Computed values

1. N vacancy in the near-interface region of SiO2 on polar-face GaN, 5.9 Å into the GaN from interface 2 (N-face (000-1) GaN against SiO2), site bonded to 4 Ga: HSE (remark: one site in one model; this method missed its lab check) isotropic hyperfine coupling constant A_iso of the 69Ga nucleus with the most spin density, charge state 0 929.1 MHz